Relaxed structures from a DFT study of the reaction O-InEt2* + H2O → O-InEt(OH)* + C2H6 (co-reactant's ligand exchange; following O-H* + InEt3 → O-InEt2* + C2H6; the grafted In is bonded to one O and one OH of the surface) on hydroxylated rutile SnO2(110), with 4.7 terminal OH and 4.7 bridging OH per nm²

They can include metastable forms and reference structures, such as a clean host or a free molecule. Learned potentials proposed many of the starting structures, and made any amorphous part.

A slab (C4H33InO108Sn48), relaxed in r2SCAN+rVV10 with the first 90 atoms held:
194
Lattice="11.7086 0 0 4.0184 10.9974 0 0 0 32.5" pbc="T T F"
H 0.828 0.143 6.003
H 3.453 1.976 6.006
H 6.062 3.806 6
H 8.692 5.643 6.003
H 11.317 7.475 6.007
H 13.927 9.304 6.001
O 2.922 1.295 6.444
O 5.537 3.125 6.444
O 8.164 4.962 6.444
O 10.786 6.794 6.445
O 13.402 8.622 6.445
O 4.319 10.459 6.444
H 6.565 1.755 6.693
H 9.187 3.588 6.692
H 11.807 5.422 6.694
H 2.718 7.256 6.695
H 5.341 9.089 6.694
H 7.963 10.921 6.693
O 7.095 1.01 7.107
O 9.716 2.843 7.107
O 12.337 4.676 7.109
O 3.249 6.51 7.108
O 5.871 8.343 7.108
O 8.492 10.176 7.108
O 9.669 0.12 8.24
O 12.29 1.953 8.241
O 3.202 3.786 8.242
O 5.824 5.618 8.24
O 8.445 7.452 8.241
O 11.066 9.284 8.242
Sn 2.659 1.777 8.392
Sn 5.279 3.61 8.392
Sn 7.901 5.443 8.391
Sn 10.522 7.275 8.392
Sn 13.143 9.109 8.392
Sn 4.056 10.942 8.392
Sn 8.5 1.793 8.464
Sn 11.122 3.626 8.466
Sn 2.034 5.459 8.466
Sn 4.655 7.292 8.465
Sn 7.277 9.125 8.466
Sn 9.898 10.958 8.466
O 4.719 1.633 8.638
O 7.339 3.466 8.635
O 9.961 5.299 8.638
O 12.582 7.132 8.638
O 3.494 8.965 8.635
O 6.116 10.798 8.637
O 7.262 0.776 9.745
O 9.883 2.609 9.745
O 12.504 4.442 9.746
O 3.417 6.274 9.746
O 6.038 8.107 9.745
O 8.659 9.94 9.746
O 11.658 0.071 10.449
O 5.192 3.738 10.449
O 7.813 5.57 10.449
O 2.571 1.904 10.45
O 10.434 7.403 10.45
O 13.056 9.236 10.45
Sn 1.314 0.911 11.747
O 5.114 1.058 11.712
Sn 3.936 2.744 11.747
O 7.735 2.891 11.712
Sn 6.556 4.577 11.747
O 10.356 4.724 11.713
Sn 9.178 6.41 11.747
O 12.977 6.557 11.713
Sn 11.799 8.243 11.747
O 3.89 8.39 11.713
Sn 14.42 10.076 11.748
O 6.511 10.223 11.714
Sn 7.173 0.904 11.802
Sn 9.794 2.737 11.802
Sn 12.415 4.57 11.802
Sn 3.328 6.403 11.802
Sn 5.949 8.236 11.802
Sn 8.57 10.069 11.802
O 9.226 0.759 11.857
O 11.847 2.592 11.857
O 2.76 4.425 11.858
O 5.381 6.258 11.858
O 8.002 8.091 11.858
O 10.623 9.924 11.857
O 2.657 1.782 13.054
O 5.278 3.615 13.054
O 7.899 5.448 13.054
O 10.52 7.28 13.054
O 13.141 9.114 13.054
O 4.054 10.947 13.054
O 7.127 0.971 13.849
O 9.742 2.808 13.847
O 12.364 4.643 13.847
O 3.278 6.476 13.846
O 5.903 8.302 13.848
O 8.524 10.135 13.848
O 12.263 1.998 15.041
O 3.175 3.831 15.039
O 8.419 7.498 15.05
O 11.04 9.328 15.047
Sn 11.699 0.022 15.104
O 9.643 0.165 15.058
Sn 2.609 1.85 15.098
Sn 5.225 3.681 15.105
Sn 7.85 5.517 15.097
O 5.794 5.66 15.057
Sn 10.473 7.349 15.1
Sn 13.094 9.183 15.099
Sn 5.845 0.01 15.151
O 4.67 1.694 15.182
Sn 8.464 1.846 15.155
O 7.284 3.531 15.19
Sn 11.088 3.678 15.153
O 9.909 5.365 15.188
Sn 13.709 5.511 15.153
O 12.531 7.197 15.188
Sn 4.621 7.345 15.152
O 3.444 9.032 15.191
Sn 7.245 9.179 15.155
O 6.067 10.86 15.179
O 9.825 2.691 16.446
O 3.362 6.357 16.448
O 7.196 0.855 16.456
O 12.453 4.519 16.451
O 5.987 8.19 16.451
O 8.603 10.03 16.463
O 2.539 1.957 17.141
O 11.642 0.14 17.163
O 5.131 3.772 17.166
O 7.765 5.64 17.15
O 10.386 7.479 17.157
O 13.006 9.305 17.155
O 7.68 2.946 18.259
O 10.308 4.789 18.266
O 12.925 6.619 18.275
O 3.846 8.452 18.267
O 6.479 10.28 18.321
O 5.066 1.1 18.385
Sn 6.52 4.618 18.416
Sn 9.148 6.453 18.432
Sn 11.77 8.288 18.439
Sn 14.398 10.126 18.419
Sn 1.303 0.978 18.463
Sn 7.139 0.966 18.51
Sn 3.874 2.779 18.47
Sn 9.742 2.812 18.503
Sn 12.371 4.635 18.511
Sn 3.278 6.479 18.505
Sn 5.905 8.297 18.502
Sn 8.523 10.135 18.526
O 9.214 0.797 18.629
O 11.802 2.637 18.641
O 5.354 6.29 18.639
O 2.737 4.486 18.652
O 7.984 8.124 18.655
O 10.599 9.96 18.677
O 2.635 1.807 19.774
O 5.317 3.587 19.794
O 7.924 5.402 19.784
O 10.551 7.239 19.799
O 13.178 9.083 19.79
O 4.08 10.898 19.795
H 5.837 2.861 20.224
H 8.455 4.655 20.195
H 11.081 6.492 20.208
H 13.709 8.342 20.206
H 4.601 10.158 20.212
O 6.996 1.452 20.47
O 9.468 3.275 20.455
O 12.106 5.107 20.464
O 3.035 6.96 20.459
O 5.667 8.713 20.464
O 8.298 10.301 20.586
H 7.795 9.511 20.846
H 8.893 2.604 20.852
H 11.561 4.431 20.891
H 2.506 6.281 20.902
H 5.106 8.037 20.872
H 6.641 0.72 20.989
In 3.218 0.961 21.685
H 3.657 4.165 21.679
H 0.628 0.246 22.181
H 5.512 2.473 22.208
C 1.545 0.053 22.738
C 4.521 2.41 22.652
C 3.831 3.777 22.685
H 5.711 9.969 22.749
H 2.862 3.731 23.19
H 4.436 4.519 23.215
H 4.661 2.031 23.669
C 1.446 0.619 24.155
H 1.257 1.695 24.15
H 0.629 0.154 24.715
H 2.361 0.458 24.73

A slab (C2H29InO109Sn48), relaxed in r2SCAN+rVV10 with the first 90 atoms held:
189
Lattice="11.7086 0 0 4.0184 10.9974 0 0 0 32.5" pbc="T T F"
H 0.828 0.143 6.003
H 3.453 1.976 6.006
H 6.062 3.806 6
H 8.692 5.643 6.003
H 11.317 7.475 6.007
H 13.927 9.304 6.001
O 2.922 1.295 6.444
O 5.537 3.125 6.444
O 8.164 4.962 6.444
O 10.786 6.794 6.445
O 13.402 8.622 6.445
O 4.319 10.459 6.444
H 6.565 1.755 6.693
H 9.187 3.588 6.692
H 11.807 5.422 6.694
H 2.718 7.256 6.695
H 5.341 9.089 6.694
H 7.963 10.921 6.693
O 7.095 1.01 7.107
O 9.716 2.843 7.107
O 12.337 4.676 7.109
O 3.249 6.51 7.108
O 5.871 8.343 7.108
O 8.492 10.176 7.108
O 9.669 0.12 8.24
O 12.29 1.953 8.241
O 3.202 3.786 8.242
O 5.824 5.618 8.24
O 8.445 7.452 8.241
O 11.066 9.284 8.242
Sn 2.659 1.777 8.392
Sn 5.279 3.61 8.392
Sn 7.901 5.443 8.391
Sn 10.522 7.275 8.392
Sn 13.143 9.109 8.392
Sn 4.056 10.942 8.392
Sn 8.5 1.793 8.464
Sn 11.122 3.626 8.466
Sn 2.034 5.459 8.466
Sn 4.655 7.292 8.465
Sn 7.277 9.125 8.466
Sn 9.898 10.958 8.466
O 4.719 1.633 8.638
O 7.339 3.466 8.635
O 9.961 5.299 8.638
O 12.582 7.132 8.638
O 3.494 8.965 8.635
O 6.116 10.798 8.637
O 7.262 0.776 9.745
O 9.883 2.609 9.745
O 12.504 4.442 9.746
O 3.417 6.274 9.746
O 6.038 8.107 9.745
O 8.659 9.94 9.746
O 11.658 0.071 10.449
O 5.192 3.738 10.449
O 7.813 5.57 10.449
O 2.571 1.904 10.45
O 10.434 7.403 10.45
O 13.056 9.236 10.45
Sn 1.314 0.911 11.747
O 5.114 1.058 11.712
Sn 3.936 2.744 11.747
O 7.735 2.891 11.712
Sn 6.556 4.577 11.747
O 10.356 4.724 11.713
Sn 9.178 6.41 11.747
O 12.977 6.557 11.713
Sn 11.799 8.243 11.747
O 3.89 8.39 11.713
Sn 14.42 10.076 11.748
O 6.511 10.223 11.714
Sn 7.173 0.904 11.802
Sn 9.794 2.737 11.802
Sn 12.415 4.57 11.802
Sn 3.328 6.403 11.802
Sn 5.949 8.236 11.802
Sn 8.57 10.069 11.802
O 9.226 0.759 11.857
O 11.847 2.592 11.857
O 2.76 4.425 11.858
O 5.381 6.258 11.858
O 8.002 8.091 11.858
O 10.623 9.924 11.857
O 2.657 1.782 13.054
O 5.278 3.615 13.054
O 7.899 5.448 13.054
O 10.52 7.28 13.054
O 13.141 9.114 13.054
O 4.054 10.947 13.054
O 7.127 0.974 13.845
O 9.743 2.808 13.847
O 12.368 4.642 13.845
O 3.289 6.464 13.849
O 5.906 8.288 13.85
O 8.529 10.125 13.844
O 9.639 0.164 15.047
O 12.264 1.997 15.042
Sn 5.848 0.011 15.136
Sn 11.699 0.014 15.099
Sn 2.606 1.844 15.101
Sn 5.227 3.676 15.104
O 3.175 3.825 15.06
Sn 7.853 5.512 15.098
Sn 13.713 5.513 15.15
O 5.796 5.657 15.07
Sn 10.478 7.349 15.099
O 8.422 7.495 15.057
Sn 7.24 9.17 15.145
Sn 13.103 9.184 15.114
O 11.046 9.331 15.064
O 4.666 1.69 15.178
Sn 8.466 1.843 15.156
O 7.285 3.527 15.186
Sn 11.09 3.677 15.152
O 9.912 5.364 15.186
O 12.536 7.2 15.187
Sn 4.625 7.343 15.164
O 3.448 9.022 15.166
O 6.071 10.854 15.163
O 9.82 2.693 16.446
O 12.451 4.534 16.443
O 8.593 10.037 16.442
O 7.178 0.868 16.453
O 3.357 6.368 16.456
O 5.984 8.206 16.47
O 11.649 0.097 17.13
O 2.535 1.906 17.153
O 5.143 3.744 17.168
O 7.77 5.626 17.151
O 10.407 7.471 17.154
O 13.064 9.302 17.182
O 7.68 2.945 18.287
O 10.307 4.784 18.266
O 12.939 6.617 18.287
O 5.049 1.08 18.413
Sn 3.864 2.768 18.449
Sn 6.522 4.605 18.423
Sn 9.162 6.439 18.421
Sn 11.796 8.291 18.427
O 3.88 8.444 18.366
Sn 1.253 0.953 18.468
Sn 7.132 0.969 18.509
Sn 9.755 2.795 18.504
Sn 12.37 4.641 18.502
Sn 3.288 6.469 18.514
Sn 5.922 8.274 18.54
Sn 8.547 10.101 18.476
Sn 14.439 10.15 18.502
O 6.497 10.254 18.452
O 9.181 0.801 18.608
O 11.815 2.666 18.585
O 2.738 4.47 18.638
O 5.356 6.261 18.607
O 8.013 8.112 18.629
O 10.613 9.955 18.648
O 11.708 0.046 19.763
O 2.628 1.798 19.778
O 5.295 3.563 19.81
O 7.929 5.401 19.785
O 10.559 7.248 19.792
O 13.169 9.074 19.822
H 5.822 2.835 20.23
H 8.459 4.657 20.195
H 11.087 6.505 20.206
H 13.693 8.342 20.244
O 6.947 1.42 20.487
O 9.502 3.273 20.458
O 12.107 5.092 20.463
O 3.061 6.875 20.486
O 5.905 8.285 20.577
O 8.447 10.221 20.587
H 8.956 2.59 20.874
H 11.529 4.424 20.86
H 2.499 6.199 20.89
H 5.213 7.674 20.873
H 8.188 9.337 20.887
H 6.664 0.638 20.977
H 4.799 10.79 21.006
H 5.725 9.58 21.322
In 3.222 0.768 21.487
O 5.534 10.526 21.687
H 3.703 3.91 21.871
H 5.129 2.054 22.846
C 3.477 3.479 22.847
C 4.046 2.067 22.987
H 2.393 3.5 22.975
H 3.909 4.138 23.605
H 3.833 1.632 23.964

A slab (C2H29InO109Sn48), relaxed in r2SCAN+rVV10 with the first 90 atoms held:
189
Lattice="11.7086 0 0 4.0184 10.9974 0 0 0 32.5" pbc="T T F"
H 0.828 0.143 6.003
H 3.453 1.976 6.006
H 6.062 3.806 6
H 8.692 5.643 6.003
H 11.317 7.475 6.007
H 13.927 9.304 6.001
O 2.922 1.295 6.444
O 5.537 3.125 6.444
O 8.164 4.962 6.444
O 10.786 6.794 6.445
O 13.402 8.622 6.445
O 4.319 10.459 6.444
H 6.565 1.755 6.693
H 9.187 3.588 6.692
H 11.807 5.422 6.694
H 2.718 7.256 6.695
H 5.341 9.089 6.694
H 7.963 10.921 6.693
O 7.095 1.01 7.107
O 9.716 2.843 7.107
O 12.337 4.676 7.109
O 3.249 6.51 7.108
O 5.871 8.343 7.108
O 8.492 10.176 7.108
O 9.669 0.12 8.24
O 12.29 1.953 8.241
O 3.202 3.786 8.242
O 5.824 5.618 8.24
O 8.445 7.452 8.241
O 11.066 9.284 8.242
Sn 2.659 1.777 8.392
Sn 5.279 3.61 8.392
Sn 7.901 5.443 8.391
Sn 10.522 7.275 8.392
Sn 13.143 9.109 8.392
Sn 4.056 10.942 8.392
Sn 8.5 1.793 8.464
Sn 11.122 3.626 8.466
Sn 2.034 5.459 8.466
Sn 4.655 7.292 8.465
Sn 7.277 9.125 8.466
Sn 9.898 10.958 8.466
O 4.719 1.633 8.638
O 7.339 3.466 8.635
O 9.961 5.299 8.638
O 12.582 7.132 8.638
O 3.494 8.965 8.635
O 6.116 10.798 8.637
O 7.262 0.776 9.745
O 9.883 2.609 9.745
O 12.504 4.442 9.746
O 3.417 6.274 9.746
O 6.038 8.107 9.745
O 8.659 9.94 9.746
O 11.658 0.071 10.449
O 5.192 3.738 10.449
O 7.813 5.57 10.449
O 2.571 1.904 10.45
O 10.434 7.403 10.45
O 13.056 9.236 10.45
Sn 1.314 0.911 11.747
O 5.114 1.058 11.712
Sn 3.936 2.744 11.747
O 7.735 2.891 11.712
Sn 6.556 4.577 11.747
O 10.356 4.724 11.713
Sn 9.178 6.41 11.747
O 12.977 6.557 11.713
Sn 11.799 8.243 11.747
O 3.89 8.39 11.713
Sn 14.42 10.076 11.748
O 6.511 10.223 11.714
Sn 7.173 0.904 11.802
Sn 9.794 2.737 11.802
Sn 12.415 4.57 11.802
Sn 3.328 6.403 11.802
Sn 5.949 8.236 11.802
Sn 8.57 10.069 11.802
O 9.226 0.759 11.857
O 11.847 2.592 11.857
O 2.76 4.425 11.858
O 5.381 6.258 11.858
O 8.002 8.091 11.858
O 10.623 9.924 11.857
O 2.657 1.782 13.054
O 5.278 3.615 13.054
O 7.899 5.448 13.054
O 10.52 7.28 13.054
O 13.141 9.114 13.054
O 4.054 10.947 13.054
O 7.128 0.975 13.844
O 9.743 2.809 13.847
O 12.367 4.642 13.845
O 3.289 6.465 13.849
O 5.906 8.289 13.849
O 8.528 10.126 13.844
O 9.639 0.165 15.046
O 12.264 1.998 15.044
Sn 5.848 0.012 15.135
Sn 11.699 0.014 15.1
Sn 2.606 1.844 15.103
Sn 5.227 3.676 15.104
O 3.175 3.825 15.062
Sn 7.852 5.513 15.098
Sn 13.712 5.513 15.149
O 5.795 5.657 15.07
Sn 10.478 7.349 15.098
O 8.421 7.495 15.058
Sn 7.239 9.17 15.144
Sn 13.103 9.184 15.113
O 11.046 9.331 15.065
O 4.665 1.69 15.179
Sn 8.466 1.844 15.156
O 7.285 3.527 15.186
Sn 11.09 3.677 15.152
O 9.911 5.364 15.185
O 12.536 7.201 15.187
Sn 4.625 7.343 15.164
O 3.448 9.023 15.167
O 6.071 10.854 15.166
O 9.819 2.694 16.446
O 12.451 4.534 16.442
O 8.593 10.037 16.44
O 7.176 0.869 16.452
O 3.357 6.368 16.456
O 5.982 8.208 16.469
O 11.649 0.097 17.131
O 2.536 1.909 17.158
O 5.144 3.744 17.17
O 7.768 5.624 17.151
O 10.406 7.472 17.152
O 13.065 9.301 17.179
O 7.679 2.946 18.289
O 10.306 4.783 18.264
O 12.939 6.617 18.283
O 5.047 1.079 18.412
Sn 6.521 4.606 18.426
Sn 9.162 6.439 18.418
Sn 11.797 8.291 18.425
O 3.88 8.446 18.362
O 6.497 10.257 18.449
Sn 1.253 0.953 18.47
Sn 7.131 0.97 18.508
Sn 3.866 2.77 18.453
Sn 9.755 2.794 18.505
Sn 12.37 4.642 18.5
Sn 3.287 6.47 18.512
Sn 5.921 8.277 18.539
Sn 8.549 10.099 18.472
Sn 14.438 10.15 18.501
O 9.18 0.801 18.611
O 11.816 2.667 18.588
O 2.737 4.47 18.637
O 5.356 6.263 18.61
O 8.01 8.11 18.621
O 10.615 9.955 18.64
O 11.706 0.048 19.763
O 2.631 1.798 19.789
O 5.295 3.563 19.815
O 7.929 5.402 19.786
O 10.557 7.247 19.789
O 13.17 9.073 19.819
H 5.826 2.831 20.226
H 8.459 4.659 20.196
H 11.086 6.504 20.203
H 13.695 8.339 20.239
O 6.941 1.42 20.487
O 9.504 3.274 20.458
O 12.1 5.096 20.46
O 3.054 6.886 20.481
O 5.904 8.295 20.576
O 8.455 10.205 20.576
H 8.959 2.592 20.877
H 11.521 4.428 20.856
H 2.5 6.205 20.889
H 5.219 7.678 20.874
H 8.196 9.319 20.874
H 6.633 0.643 20.968
H 4.796 10.802 21.005
H 5.721 9.594 21.322
In 3.234 0.762 21.479
O 5.532 10.539 21.685
H 4.833 2.519 22.668
C 4.275 1.692 23.11
H 5.933 0.271 23.199
H 3.52 2.124 23.769
C 5.191 0.727 23.856
H 8.652 10.915 24.329
H 5.739 1.25 24.645

A slab (C2H29InO109Sn48), relaxed in r2SCAN+rVV10 with the first 90 atoms held:
189
Lattice="11.7086 0 0 4.0184 10.9974 0 0 0 32.5" pbc="T T F"
H 0.828 0.143 6.003
H 3.453 1.976 6.006
H 6.062 3.806 6
H 8.692 5.643 6.003
H 11.317 7.475 6.007
H 13.927 9.304 6.001
O 2.922 1.295 6.444
O 5.537 3.125 6.444
O 8.164 4.962 6.444
O 10.786 6.794 6.445
O 13.402 8.622 6.445
O 4.319 10.459 6.444
H 6.565 1.755 6.693
H 9.187 3.588 6.692
H 11.807 5.422 6.694
H 2.718 7.256 6.695
H 5.341 9.089 6.694
H 7.963 10.921 6.693
O 7.095 1.01 7.107
O 9.716 2.843 7.107
O 12.337 4.676 7.109
O 3.249 6.51 7.108
O 5.871 8.343 7.108
O 8.492 10.176 7.108
O 9.669 0.12 8.24
O 12.29 1.953 8.241
O 3.202 3.786 8.242
O 5.824 5.618 8.24
O 8.445 7.452 8.241
O 11.066 9.284 8.242
Sn 2.659 1.777 8.392
Sn 5.279 3.61 8.392
Sn 7.901 5.443 8.391
Sn 10.522 7.275 8.392
Sn 13.143 9.109 8.392
Sn 4.056 10.942 8.392
Sn 8.5 1.793 8.464
Sn 11.122 3.626 8.466
Sn 2.034 5.459 8.466
Sn 4.655 7.292 8.465
Sn 7.277 9.125 8.466
Sn 9.898 10.958 8.466
O 4.719 1.633 8.638
O 7.339 3.466 8.635
O 9.961 5.299 8.638
O 12.582 7.132 8.638
O 3.494 8.965 8.635
O 6.116 10.798 8.637
O 7.262 0.776 9.745
O 9.883 2.609 9.745
O 12.504 4.442 9.746
O 3.417 6.274 9.746
O 6.038 8.107 9.745
O 8.659 9.94 9.746
O 11.658 0.071 10.449
O 5.192 3.738 10.449
O 7.813 5.57 10.449
O 2.571 1.904 10.45
O 10.434 7.403 10.45
O 13.056 9.236 10.45
Sn 1.314 0.911 11.747
O 5.114 1.058 11.712
Sn 3.936 2.744 11.747
O 7.735 2.891 11.712
Sn 6.556 4.577 11.747
O 10.356 4.724 11.713
Sn 9.178 6.41 11.747
O 12.977 6.557 11.713
Sn 11.799 8.243 11.747
O 3.89 8.39 11.713
Sn 14.42 10.076 11.748
O 6.511 10.223 11.714
Sn 7.173 0.904 11.802
Sn 9.794 2.737 11.802
Sn 12.415 4.57 11.802
Sn 3.328 6.403 11.802
Sn 5.949 8.236 11.802
Sn 8.57 10.069 11.802
O 9.226 0.759 11.857
O 11.847 2.592 11.857
O 2.76 4.425 11.858
O 5.381 6.258 11.858
O 8.002 8.091 11.858
O 10.623 9.924 11.857
O 2.657 1.782 13.054
O 5.278 3.615 13.054
O 7.899 5.448 13.054
O 10.52 7.28 13.054
O 13.141 9.114 13.054
O 4.054 10.947 13.054
O 7.128 0.975 13.844
O 9.743 2.808 13.847
O 12.367 4.642 13.844
O 3.288 6.465 13.848
O 5.905 8.289 13.849
O 8.528 10.126 13.844
O 9.639 0.165 15.046
O 12.264 1.998 15.043
Sn 5.848 0.012 15.135
Sn 11.699 0.014 15.1
Sn 2.606 1.844 15.103
Sn 5.227 3.676 15.105
O 3.175 3.825 15.062
Sn 7.852 5.512 15.099
Sn 13.712 5.513 15.149
O 5.795 5.657 15.07
Sn 10.478 7.349 15.098
O 8.421 7.495 15.058
Sn 7.239 9.17 15.144
Sn 13.103 9.184 15.113
O 11.046 9.331 15.065
O 4.665 1.69 15.18
Sn 8.466 1.844 15.156
O 7.284 3.527 15.186
Sn 11.09 3.677 15.153
O 9.911 5.364 15.185
O 12.536 7.201 15.187
Sn 4.625 7.343 15.164
O 3.448 9.023 15.167
O 6.071 10.854 15.165
O 9.819 2.694 16.446
O 12.451 4.534 16.442
O 8.593 10.036 16.439
O 7.177 0.869 16.453
O 3.357 6.368 16.455
O 5.982 8.208 16.469
O 11.65 0.097 17.131
O 2.536 1.908 17.158
O 5.144 3.744 17.17
O 7.768 5.624 17.151
O 10.405 7.473 17.152
O 13.065 9.301 17.18
O 7.679 2.946 18.291
O 10.306 4.783 18.265
O 12.939 6.617 18.283
O 5.047 1.079 18.412
Sn 6.52 4.606 18.426
Sn 9.162 6.439 18.418
Sn 11.796 8.292 18.425
O 3.88 8.446 18.362
O 6.497 10.256 18.448
Sn 1.253 0.953 18.47
Sn 7.13 0.97 18.51
Sn 3.866 2.77 18.453
Sn 9.755 2.795 18.505
Sn 12.37 4.643 18.501
Sn 3.287 6.47 18.512
Sn 5.921 8.276 18.539
Sn 8.548 10.099 18.471
Sn 14.438 10.15 18.501
O 9.18 0.801 18.611
O 11.816 2.667 18.589
O 2.737 4.47 18.635
O 5.355 6.262 18.609
O 8.011 8.11 18.621
O 10.614 9.955 18.641
O 11.707 0.047 19.763
O 2.633 1.795 19.788
O 5.293 3.565 19.815
O 7.928 5.403 19.786
O 10.558 7.248 19.789
O 13.169 9.074 19.82
H 5.823 2.836 20.232
H 8.459 4.659 20.196
H 11.087 6.505 20.203
H 13.694 8.34 20.24
O 6.942 1.421 20.488
O 9.503 3.275 20.458
O 12.104 5.095 20.461
O 3.056 6.886 20.481
O 5.903 8.295 20.575
O 8.449 10.207 20.576
H 8.957 2.593 20.877
H 11.525 4.427 20.858
H 2.502 6.205 20.889
H 5.217 7.678 20.872
H 8.186 9.323 20.875
H 6.655 0.641 20.979
H 4.794 10.801 21.011
H 5.717 9.594 21.327
In 3.235 0.76 21.481
O 5.529 10.538 21.69
H 4.392 2.743 22.822
C 4.12 1.745 23.17
H 5.047 1.214 23.391
H 2.284 2.363 24.172
C 3.194 1.8 24.382
H 2.893 0.806 24.714
H 3.693 2.29 25.223

A slab (C2H29InO109Sn48), relaxed in r2SCAN+rVV10 with the first 90 atoms held:
189
Lattice="11.7086 0 0 4.0184 10.9974 0 0 0 32.5" pbc="T T F"
H 0.828 0.143 6.003
H 3.453 1.976 6.006
H 6.062 3.806 6
H 8.692 5.643 6.003
H 11.317 7.475 6.007
H 13.927 9.304 6.001
O 2.922 1.295 6.444
O 5.537 3.125 6.444
O 8.164 4.962 6.444
O 10.786 6.794 6.445
O 13.402 8.622 6.445
O 4.319 10.459 6.444
H 6.565 1.755 6.693
H 9.187 3.588 6.692
H 11.807 5.422 6.694
H 2.718 7.256 6.695
H 5.341 9.089 6.694
H 7.963 10.921 6.693
O 7.095 1.01 7.107
O 9.716 2.843 7.107
O 12.337 4.676 7.109
O 3.249 6.51 7.108
O 5.871 8.343 7.108
O 8.492 10.176 7.108
O 9.669 0.12 8.24
O 12.29 1.953 8.241
O 3.202 3.786 8.242
O 5.824 5.618 8.24
O 8.445 7.452 8.241
O 11.066 9.284 8.242
Sn 2.659 1.777 8.392
Sn 5.279 3.61 8.392
Sn 7.901 5.443 8.391
Sn 10.522 7.275 8.392
Sn 13.143 9.109 8.392
Sn 4.056 10.942 8.392
Sn 8.5 1.793 8.464
Sn 11.122 3.626 8.466
Sn 2.034 5.459 8.466
Sn 4.655 7.292 8.465
Sn 7.277 9.125 8.466
Sn 9.898 10.958 8.466
O 4.719 1.633 8.638
O 7.339 3.466 8.635
O 9.961 5.299 8.638
O 12.582 7.132 8.638
O 3.494 8.965 8.635
O 6.116 10.798 8.637
O 7.262 0.776 9.745
O 9.883 2.609 9.745
O 12.504 4.442 9.746
O 3.417 6.274 9.746
O 6.038 8.107 9.745
O 8.659 9.94 9.746
O 11.658 0.071 10.449
O 5.192 3.738 10.449
O 7.813 5.57 10.449
O 2.571 1.904 10.45
O 10.434 7.403 10.45
O 13.056 9.236 10.45
Sn 1.314 0.911 11.747
O 5.114 1.058 11.712
Sn 3.936 2.744 11.747
O 7.735 2.891 11.712
Sn 6.556 4.577 11.747
O 10.356 4.724 11.713
Sn 9.178 6.41 11.747
O 12.977 6.557 11.713
Sn 11.799 8.243 11.747
O 3.89 8.39 11.713
Sn 14.42 10.076 11.748
O 6.511 10.223 11.714
Sn 7.173 0.904 11.802
Sn 9.794 2.737 11.802
Sn 12.415 4.57 11.802
Sn 3.328 6.403 11.802
Sn 5.949 8.236 11.802
Sn 8.57 10.069 11.802
O 9.226 0.759 11.857
O 11.847 2.592 11.857
O 2.76 4.425 11.858
O 5.381 6.258 11.858
O 8.002 8.091 11.858
O 10.623 9.924 11.857
O 2.657 1.782 13.054
O 5.278 3.615 13.054
O 7.899 5.448 13.054
O 10.52 7.28 13.054
O 13.141 9.114 13.054
O 4.054 10.947 13.054
O 7.138 0.962 13.849
O 9.751 2.794 13.848
O 12.364 4.641 13.846
O 3.276 6.476 13.847
O 5.901 8.305 13.845
O 8.531 10.126 13.845
O 3.177 3.832 15.041
O 5.796 5.664 15.045
Sn 5.852 0.011 15.144
Sn 11.704 0.019 15.1
O 9.646 0.162 15.07
Sn 2.618 1.853 15.1
O 12.269 1.997 15.062
Sn 5.232 3.679 15.103
Sn 7.844 5.508 15.114
Sn 10.47 7.343 15.097
O 8.413 7.491 15.069
Sn 7.244 9.177 15.143
Sn 13.097 9.178 15.098
O 11.041 9.325 15.058
O 4.674 1.689 15.165
Sn 8.466 1.841 15.161
O 7.292 3.523 15.169
Sn 11.085 3.676 15.151
O 9.902 5.36 15.187
Sn 13.71 5.509 15.156
O 12.529 7.194 15.185
Sn 4.622 7.342 15.15
O 3.447 9.031 15.186
O 6.072 10.862 15.176
O 12.44 4.526 16.445
O 5.979 8.208 16.446
O 8.599 10.042 16.449
O 7.184 0.865 16.469
O 9.814 2.699 16.453
O 3.361 6.368 16.452
O 5.169 3.755 17.139
O 10.381 7.451 17.15
O 11.666 0.12 17.159
O 2.589 1.948 17.151
O 7.742 5.582 17.181
O 13.022 9.288 17.153
O 10.303 4.773 18.273
O 12.929 6.619 18.278
O 3.852 8.456 18.304
O 6.499 10.287 18.339
Sn 1.319 0.986 18.435
O 7.676 2.913 18.37
Sn 9.134 6.427 18.421
Sn 11.772 8.266 18.42
Sn 14.41 10.121 18.414
Sn 7.15 0.944 18.534
O 5.089 1.079 18.502
Sn 3.914 2.819 18.482
Sn 9.747 2.799 18.51
Sn 6.48 4.587 18.511
Sn 12.364 4.636 18.504
Sn 3.288 6.466 18.515
Sn 5.908 8.304 18.495
Sn 8.547 10.106 18.493
O 9.24 0.784 18.591
O 11.815 2.629 18.621
O 2.706 4.49 18.603
O 5.362 6.324 18.64
O 7.983 8.111 18.628
O 10.604 9.924 18.63
O 2.64 1.817 19.772
O 5.211 3.668 19.777
O 7.934 5.409 19.82
O 10.542 7.228 19.785
O 13.163 9.097 19.795
O 4.102 10.914 19.801
H 8.462 4.675 20.237
H 11.066 6.484 20.201
H 13.691 8.353 20.209
H 4.621 10.168 20.204
O 9.548 3.239 20.479
O 12.097 5.082 20.464
O 3.013 6.954 20.465
O 5.728 8.759 20.481
O 7.252 0.992 20.577
O 8.282 10.165 20.582
H 7.676 9.422 20.768
H 7.579 0.134 20.875
H 8.999 2.555 20.89
H 11.524 4.409 20.863
H 2.473 6.272 20.89
H 5.214 8.068 20.921
H 5.198 2.786 20.991
H 5.988 1.479 21.333
In 3.372 0.881 21.49
O 5.171 1.995 21.655
H 12.01 1.676 21.835
C 0.792 1.8 22.803
H 1.189 2.816 22.842
C 1.88 0.751 23.03
H 5.499 10.734 22.985
H 11.729 1.72 23.574
H 2.375 0.873 23.994
